Relaxed structures from a DFT study of S on Te's site at the Te core of the 30° Shockley partial in CdTe (F-43m)

They can include metastable forms and reference structures, such as a clean host or a free molecule. Learned potentials proposed many of the starting structures, and made any amorphous part.

The defect in the dipole's cell (Cd288STe287, charge +1, net moment 1 μB), relaxed in r2SCAN:
576
Lattice="24.8616 -22.7179 1.0841 23.4425 22.7179 -1.3517 0 0 18.5481" pbc="T T T"
Cd 33.184 11.879 -0.651
Cd 17.1 11.757 -0.564
Te 17.135 14.617 -0.556
Te 27.877 7.082 -0.459
Cd 22.46 7.968 -0.459
Cd 30.533 8.06 -0.528
Te 22.473 10.818 -0.494
Te 30.524 10.888 -0.545
Cd 25.148 11.784 -0.489
Te 25.187 14.627 -0.459
Cd 19.829 15.547 -0.473
Cd 27.863 15.603 -0.497
Cd 27.936 4.249 -0.366
Te 19.899 18.398 -0.386
Te 27.934 18.44 -0.41
Cd 22.595 19.361 -0.365
Te 30.877 -0.505 -0.136
Cd 17.211 0.35 -0.059
Cd 25.483 0.457 -0.137
Cd 33.487 0.518 -0.136
Te 28.431 -4.265 0.072
Cd 23.009 -3.321 0.09
Cd 31.106 -3.343 0.104
Te 20.349 -4.261 0.197
Te 36.631 -4.207 0.198
Cd 20.433 -7.086 0.27
Cd 36.608 -7.092 0.309
Te 17.76 -8.02 0.424
Cd 15.056 -3.116 0.515
Cd 12.441 -7.071 0.642
Cd 39.342 -3.389 0.607
Te 9.759 -8.017 0.757
Te 12.451 -4.252 0.75
Cd 7.171 -3.293 0.872
S 15.141 -0.66 0.88
Te 39.601 -0.511 0.917
Te 47.611 -0.512 0.859
Cd 12.889 0.392 0.918
Cd 44.961 0.454 0.922
Te 7.345 -0.455 0.985
Cd 4.682 0.489 1.075
Te 4.883 3.325 1.306
Cd 7.588 4.26 1.307
Cd 39.954 4.369 1.328
Te 13.029 3.232 1.396
Te 7.652 7.109 1.409
Te 39.928 7.17 1.416
Cd 10.352 8.024 1.488
Cd 37.239 0.755 1.566
Te 37.251 3.509 1.637
Cd 34.532 8.126 1.633
Cd 13.073 11.797 1.618
Cd 15.735 4.124 1.71
Te 15.74 6.996 1.694
Te 34.531 10.938 1.657
Te 31.893 7.114 1.786
Cd 18.424 7.944 1.801
Te 18.441 10.804 1.759
Te 26.502 10.854 1.828
Cd 21.123 11.755 1.821
Cd 29.171 11.826 1.777
Te 21.166 14.606 1.844
Te 29.195 14.66 1.816
Te 21.232 3.264 1.911
Cd 31.926 4.292 1.865
Te 23.841 7.058 1.865
Cd 26.51 8.017 1.856
Cd 23.848 15.568 1.861
Te 23.92 18.412 1.946
Cd 26.605 19.392 1.914
Te 29.299 3.292 1.958
Cd 23.898 4.218 1.956
Te 18.81 -0.513 2.249
Te 26.87 -0.497 2.179
Te 34.872 -0.502 2.194
Cd 21.452 0.433 2.214
Cd 29.516 0.467 2.165
Cd 24.404 -18.456 2.441
Te 24.388 -4.267 2.403
Te 32.501 -4.257 2.436
Cd 27.054 -3.329 2.378
Te 21.722 -19.436 2.519
Te 24.474 -15.621 2.533
Cd 27.156 -14.662 2.489
Te 27.18 -11.821 2.525
Cd 29.862 -10.88 2.522
Te 29.857 -8.033 2.492
Cd 24.462 -7.1 2.5
Cd 32.54 -7.116 2.533
Cd 35.193 -3.37 2.481
Cd 19.005 -3.321 2.535
Cd 19.178 -14.636 2.631
Te 35.241 -11.835 2.587
Cd 21.83 -10.872 2.586
Te 21.793 -8.045 2.574
Te 37.954 -8.048 2.644
Te 19.154 -11.819 2.683
Cd 40.654 -7.161 2.844
Cd 16.43 -7.09 2.77
Te 16.362 -4.282 2.787
Cd 13.773 -10.859 2.87
Te 13.759 -8.045 2.947
Te 40.711 -4.294 2.924
Cd 43.427 -3.377 3.017
Cd 8.423 -7.076 3.084
Cd 11.156 -3.28 3.093
Te 8.474 -4.248 3.184
Te 11.343 -0.451 3.201
Te 43.606 -0.528 3.229
Cd 40.993 0.504 3.242
Cd 8.688 0.493 3.315
Te 3.314 -0.483 3.376
Cd 0.655 0.468 3.446
Te 8.926 3.326 3.63
Te 41.186 3.307 3.63
Cd 11.657 4.203 3.697
Cd 38.587 8.102 3.75
Te 11.691 7.063 3.807
Te 35.897 7.206 3.941
Te 14.409 10.825 3.947
Cd 35.853 4.41 3.97
Cd 14.394 7.955 4.004
Cd 33.175 11.856 3.986
Te 17.151 3.202 4.07
Te 19.794 7.022 4.131
Cd 30.532 8.052 4.108
Te 22.474 10.825 4.143
Te 30.514 10.879 4.091
Cd 17.098 11.753 4.071
Cd 25.149 11.787 4.148
Te 17.134 14.614 4.08
Cd 27.857 15.602 4.14
Te 33.28 3.318 4.191
Cd 19.829 4.167 4.211
Te 27.875 7.081 4.175
Cd 22.47 7.977 4.179
Te 25.182 14.628 4.177
Cd 19.828 15.545 4.162
Te 19.895 18.397 4.249
Te 27.917 18.439 4.227
Te 25.289 3.288 4.282
Cd 27.942 4.25 4.268
Cd 22.591 19.362 4.268
Te 22.885 -0.5 4.506
Te 30.874 -0.505 4.499
Cd 25.529 0.462 4.489
Cd 33.485 0.514 4.501
Cd 17.462 0.387 4.56
Cd 28.407 -18.447 4.711
Te 28.428 -4.264 4.706
Cd 23.038 -3.328 4.723
Cd 31.103 -3.343 4.739
Te 25.718 -19.415 4.753
Cd 20.432 -18.452 4.845
Te 28.486 -15.605 4.803
Cd 31.176 -14.66 4.809
Te 31.211 -11.811 4.843
Cd 25.835 -10.879 4.844
Te 25.814 -8.041 4.82
Cd 28.489 -7.107 4.804
Te 20.389 -4.289 4.824
Te 36.63 -4.206 4.836
Te 20.474 -15.625 4.942
Cd 23.153 -14.662 4.856
Te 23.158 -11.829 4.901
Cd 33.903 -10.886 4.902
Te 33.917 -8.023 4.862
Cd 20.452 -7.113 4.904
Cd 36.606 -7.091 4.948
Cd 17.815 -10.91 5.019
Te 17.797 -8.097 5.04
Te 15.122 -11.804 5.172
Cd 15.103 -3.419 5.176
Cd 39.342 -3.389 5.245
Cd 12.417 -7.117 5.282
Te 9.736 -8.043 5.396
Te 12.415 -4.303 5.397
Cd 7.151 -3.294 5.512
Te 47.608 -0.51 5.487
Te 7.294 -0.454 5.611
Te 39.603 -0.512 5.557
Cd 12.522 0.467 5.616
Cd 44.959 0.456 5.556
Te 15.096 -0.66 5.703
Cd 4.639 0.494 5.703
Te 4.872 3.327 5.944
Cd 7.576 4.271 5.946
Te 12.993 3.269 6.041
Cd 39.953 4.362 5.966
Te 7.648 7.116 6.045
Te 39.928 7.164 6.055
Cd 10.355 8.01 6.128
Cd 37.239 0.75 6.207
Te 37.25 3.505 6.276
Te 15.735 6.969 6.332
Cd 34.53 8.114 6.271
Te 34.527 10.925 6.294
Cd 13.072 11.795 6.254
Cd 15.742 4.083 6.355
Te 31.891 7.109 6.423
Cd 18.412 7.94 6.437
Te 18.437 10.801 6.395
Cd 29.171 11.824 6.415
Te 21.26 3.273 6.544
Cd 31.927 4.288 6.503
Te 23.851 7.068 6.502
Cd 26.52 8.021 6.494
Te 26.502 10.857 6.466
Cd 21.119 11.753 6.458
Te 21.161 14.604 6.481
Te 29.186 14.656 6.454
Cd 23.843 15.567 6.498
Te 29.3 3.291 6.595
Cd 23.921 4.23 6.59
Te 23.909 18.411 6.583
Cd 26.591 19.392 6.551
Te 26.877 -0.494 6.826
Te 34.869 -0.502 6.833
Cd 21.59 0.451 6.838
Cd 29.523 0.467 6.807
Te 18.97 -0.523 6.878
Te 24.399 -4.268 7.047
Cd 27.062 -3.327 7.019
Cd 24.399 -18.453 7.075
Cd 27.152 -14.658 7.124
Te 29.852 -8.03 7.13
Cd 24.466 -7.102 7.141
Te 32.497 -4.255 7.074
Cd 35.19 -3.37 7.118
Te 21.717 -19.433 7.157
Te 24.469 -15.618 7.171
Te 27.175 -11.817 7.163
Te 35.243 -11.845 7.224
Cd 21.83 -10.877 7.229
Cd 29.858 -10.878 7.158
Te 21.799 -8.051 7.222
Cd 32.536 -7.114 7.17
Cd 19.051 -3.34 7.15
Cd 19.181 -14.65 7.275
Te 19.157 -11.835 7.335
Te 37.954 -8.05 7.28
Cd 16.472 -7.241 7.396
Te 16.468 -4.445 7.428
Cd 13.769 -10.881 7.507
Cd 40.654 -7.162 7.48
Te 13.763 -8.069 7.58
Te 40.712 -4.295 7.561
Cd 8.412 -7.084 7.723
Cd 43.428 -3.377 7.654
Cd 11.133 -3.281 7.729
Te 8.454 -4.259 7.818
Te 11.18 -0.457 7.928
Te 43.612 -0.528 7.868
Cd 40.998 0.504 7.882
Te 3.292 -0.482 8.014
Cd 8.555 0.51 7.973
Cd 0.636 0.469 8.082
Te 8.903 3.333 8.272
Te 41.187 3.308 8.27
Cd 11.644 4.195 8.364
Cd 38.586 8.096 8.388
Te 11.687 7.057 8.457
Cd 35.852 4.406 8.609
Te 35.897 7.202 8.58
Cd 14.392 7.949 8.635
Te 14.409 10.82 8.582
Cd 33.178 11.858 8.621
Te 17.193 3.215 8.713
Cd 30.537 8.054 8.746
Te 30.517 10.881 8.728
Cd 17.096 11.753 8.708
Te 17.134 14.614 8.717
Te 33.279 3.317 8.83
Cd 19.861 4.194 8.839
Te 19.803 7.042 8.765
Te 27.88 7.084 8.814
Cd 22.48 7.988 8.815
Te 22.475 10.833 8.78
Cd 25.151 11.789 8.786
Te 25.176 14.63 8.815
Cd 19.828 15.546 8.801
Cd 27.851 15.6 8.778
Te 25.297 3.292 8.922
Cd 27.949 4.253 8.907
Te 19.896 18.397 8.887
Te 27.903 18.436 8.863
Cd 22.592 19.363 8.91
Te 15.04 -0.686 9.127
Te 30.87 -0.504 9.147
Cd 25.553 0.469 9.146
Cd 33.484 0.513 9.142
Te 22.911 -0.495 9.178
Cd 17.624 0.416 9.187
Cd 28.395 -18.441 9.347
Te 25.709 -19.415 9.388
Te 28.483 -15.601 9.438
Cd 31.172 -14.655 9.446
Cd 28.487 -7.106 9.445
Te 28.427 -4.262 9.351
Cd 23.055 -3.325 9.369
Cd 31.103 -3.342 9.38
Cd 20.432 -18.449 9.488
Cd 23.152 -14.66 9.499
Te 23.156 -11.827 9.548
Te 31.21 -11.806 9.478
Cd 25.833 -10.877 9.486
Cd 33.903 -10.886 9.535
Te 25.811 -8.038 9.467
Te 33.917 -8.023 9.496
Cd 20.456 -7.109 9.548
Te 20.406 -4.284 9.47
Te 36.629 -4.206 9.472
Te 20.472 -15.622 9.593
Cd 36.606 -7.091 9.583
Cd 17.823 -10.933 9.679
Te 17.814 -8.122 9.717
Cd 15.125 -3.428 9.73
Te 15.124 -11.811 9.812
Cd 12.424 -7.11 9.909
Cd 39.342 -3.39 9.881
Te 9.743 -8.041 10.027
Te 12.43 -4.296 10.017
Cd 7.136 -3.303 10.145
Te 47.617 -0.51 10.137
Te 39.604 -0.512 10.194
Cd 44.965 0.453 10.198
Te 7.224 -0.464 10.275
Cd 12.677 0.414 10.277
Cd 4.583 0.502 10.356
Te 4.857 3.332 10.581
Cd 7.559 4.281 10.586
Cd 39.955 4.367 10.606
Te 13.036 3.239 10.677
Te 7.643 7.125 10.683
Te 39.929 7.169 10.697
Cd 37.242 0.753 10.846
Cd 10.349 8.02 10.768
Te 37.252 3.508 10.916
Cd 34.532 8.12 10.909
Te 34.531 10.932 10.931
Cd 13.073 11.795 10.888
Cd 15.77 4.095 10.996
Te 15.741 6.978 10.965
Te 18.439 10.808 11.033
Cd 31.927 4.29 11.143
Te 23.853 7.07 11.139
Te 31.893 7.112 11.063
Cd 18.417 7.947 11.073
Cd 26.522 8.022 11.132
Te 26.504 10.858 11.103
Cd 21.121 11.757 11.097
Cd 29.173 11.825 11.052
Te 21.163 14.608 11.12
Te 29.188 14.657 11.088
Cd 23.845 15.569 11.139
Te 21.259 3.283 11.183
Te 29.299 3.292 11.236
Cd 23.923 4.231 11.227
Te 23.915 18.413 11.223
Cd 26.598 19.393 11.196
Te 26.87 -0.491 11.491
Te 34.872 -0.501 11.472
Cd 21.543 0.459 11.471
Cd 29.518 0.469 11.456
Te 18.908 -0.499 11.55
Cd 24.4 -18.454 11.716
Te 24.395 -4.261 11.704
Te 32.5 -4.255 11.711
Cd 27.061 -3.325 11.664
Te 21.719 -19.436 11.797
Te 24.473 -15.619 11.809
Cd 27.155 -14.66 11.764
Te 27.178 -11.819 11.801
Cd 29.861 -10.879 11.797
Te 29.855 -8.031 11.767
Cd 24.462 -7.096 11.789
Cd 32.539 -7.114 11.807
Cd 35.192 -3.369 11.755
Cd 19.034 -3.325 11.767
Cd 19.179 -14.637 11.928
Te 35.241 -11.838 11.86
Cd 21.827 -10.866 11.874
Te 21.792 -8.039 11.877
Te 37.954 -8.05 11.916
Te 19.155 -11.821 12.009
Cd 16.458 -7.157 12.019
Te 16.425 -4.355 12.046
Cd 13.773 -10.871 12.139
Cd 40.655 -7.162 12.118
Te 13.768 -8.058 12.209
Te 40.712 -4.295 12.198
Cd 43.429 -3.378 12.293
Cd 11.134 -3.276 12.346
Cd 8.415 -7.084 12.353
Te 8.457 -4.258 12.445
Te 11.195 -0.455 12.522
Te 43.611 -0.529 12.506
Cd 40.999 0.504 12.518
Cd 8.571 0.513 12.576
Te 3.305 -0.482 12.692
Cd 0.647 0.466 12.738
Te 8.911 3.336 12.895
Te 41.189 3.309 12.908
Cd 11.656 4.188 12.978
Cd 38.59 8.116 13.027
Te 11.69 7.053 13.085
Cd 35.854 4.417 13.247
Te 35.901 7.214 13.219
Te 14.409 10.825 13.217
Cd 14.391 7.955 13.265
Cd 17.097 11.753 13.347
Cd 33.178 11.861 13.258
Te 17.192 3.232 13.36
Te 19.806 7.05 13.402
Cd 30.533 8.053 13.385
Te 22.481 10.837 13.418
Te 30.518 10.881 13.366
Cd 25.157 11.794 13.424
Te 17.134 14.615 13.355
Cd 19.828 15.545 13.44
Cd 27.864 15.606 13.416
Te 14.942 -0.633 13.468
Te 33.282 3.322 13.469
Cd 19.855 4.202 13.477
Cd 27.939 4.248 13.547
Te 27.876 7.08 13.454
Cd 22.484 7.992 13.452
Te 25.188 14.635 13.453
Te 19.897 18.397 13.526
Te 27.928 18.443 13.502
Te 25.284 3.289 13.565
Cd 22.594 19.36 13.55
Te 22.834 -0.484 13.839
Te 30.876 -0.503 13.786
Cd 25.491 0.461 13.793
Cd 33.488 0.518 13.781
Cd 17.471 0.409 13.858
Te 25.712 -19.416 14.028
Cd 28.398 -18.444 13.993
Te 28.43 -4.263 13.991
Cd 23.026 -3.313 14.013
Cd 31.106 -3.342 14.018
Cd 20.435 -18.451 14.126
Te 28.486 -15.603 14.079
Cd 23.156 -14.66 14.136
Cd 31.175 -14.657 14.091
Te 31.213 -11.808 14.117
Cd 25.838 -10.879 14.123
Te 25.817 -8.041 14.104
Te 33.919 -8.022 14.133
Cd 28.492 -7.106 14.083
Te 20.365 -4.255 14.115
Te 36.631 -4.206 14.108
Te 20.478 -15.625 14.233
Te 23.161 -11.827 14.184
Cd 33.904 -10.884 14.174
Cd 20.433 -7.083 14.192
Cd 36.608 -7.091 14.219
Cd 17.803 -10.848 14.327
Te 17.766 -8.028 14.378
Cd 15.075 -3.257 14.355
Te 15.124 -11.789 14.452
Cd 12.424 -7.106 14.534
Cd 39.343 -3.389 14.518
Te 12.429 -4.293 14.634
Te 9.743 -8.037 14.661
Cd 7.163 -3.29 14.779
Te 39.603 -0.511 14.829
Te 47.612 -0.513 14.78
Cd 12.778 0.431 14.848
Cd 44.962 0.451 14.837
Te 7.324 -0.453 14.941
Cd 4.665 0.491 15.012
Te 4.878 3.328 15.217
Cd 7.582 4.268 15.223
Cd 39.957 4.373 15.241
Te 13.024 3.261 15.311
Te 7.651 7.115 15.323
Te 39.93 7.175 15.331
Cd 10.356 8.014 15.4
Cd 37.244 0.758 15.481
Cd 34.533 8.133 15.546
Cd 13.072 11.796 15.525
Te 37.254 3.513 15.551
Cd 15.744 4.128 15.616
Te 15.739 7.001 15.603
Te 34.535 10.945 15.569
Te 31.895 7.116 15.7
Cd 18.423 7.948 15.714
Te 18.442 10.808 15.672
Te 26.506 10.856 15.741
Cd 21.124 11.757 15.735
Cd 29.174 11.828 15.69
Te 29.2 14.662 15.727
Te 21.234 3.279 15.826
Cd 31.926 4.294 15.779
Te 23.845 7.062 15.778
Cd 26.514 8.019 15.77
Te 21.167 14.608 15.758
Cd 23.85 15.569 15.775
Cd 26.609 19.39 15.831
Te 29.298 3.293 15.873
Cd 23.905 4.221 15.871
Te 23.923 18.412 15.86
Te 26.861 -0.494 16.113
Te 34.877 -0.5 16.108
Cd 21.428 0.455 16.138
Cd 29.509 0.468 16.086
Te 18.763 -0.485 16.233
Te 24.385 -4.262 16.332
Te 32.503 -4.255 16.348
Cd 27.053 -3.327 16.298
Te 21.722 -19.438 16.434
Cd 24.403 -18.456 16.355
Te 24.476 -15.622 16.446
Cd 27.157 -14.661 16.403
Te 27.182 -11.821 16.438
Cd 29.864 -10.88 16.435
Te 29.859 -8.033 16.404
Cd 24.46 -7.097 16.419
Cd 32.542 -7.114 16.444
Cd 35.195 -3.369 16.392
Cd 18.996 -3.309 16.421
Te 35.243 -11.842 16.497
Cd 21.829 -10.862 16.505
Te 21.789 -8.035 16.501
Cd 19.177 -14.623 16.555
Te 19.152 -11.805 16.625
Te 37.954 -8.049 16.553
Cd 16.404 -7.019 16.684
Te 16.328 -4.192 16.715
Cd 13.776 -10.847 16.781
Cd 40.655 -7.162 16.755
Te 40.711 -4.295 16.835
Te 13.756 -8.03 16.852
Cd 43.427 -3.378 16.93
Cd 8.429 -7.075 16.993
Cd 11.166 -3.302 16.979
Te 8.479 -4.247 17.085
Te 43.606 -0.529 17.143
Te 11.405 -0.473 17.153
Cd 8.746 0.494 17.236
Cd 40.995 0.505 17.154
Te 3.316 -0.485 17.314
Cd 0.657 0.467 17.368
Te 8.941 3.328 17.535
Te 41.188 3.309 17.542
Cd 11.673 4.205 17.627
Te 11.695 7.065 17.726
Cd 38.59 8.118 17.662
Cd 35.854 4.418 17.881
Te 35.901 7.214 17.853
Cd 14.395 7.965 17.91
Te 14.41 10.834 17.857
Te 17.121 3.182 17.983
Te 19.785 7.005 18.041
Te 33.282 3.322 18.103
Cd 19.802 4.144 18.124
Te 25.282 3.286 18.2
Te 22.827 -0.491 18.445
Cd 28.409 -18.448 18.626
Te 25.72 -19.416 18.665
Te 28.489 -15.607 18.716
Cd 31.178 -14.66 18.726
Te 25.818 -8.042 18.733
Cd 28.493 -7.108 18.717
Cd 20.434 -18.451 18.758
Cd 23.156 -14.661 18.769
Te 23.163 -11.829 18.813
Te 31.214 -11.811 18.755
Cd 25.839 -10.88 18.757
Cd 33.905 -10.885 18.808
Te 33.919 -8.023 18.771
Te 20.477 -15.625 18.856
Cd 17.8 -10.841 18.94
Te 15.123 -11.787 19.086
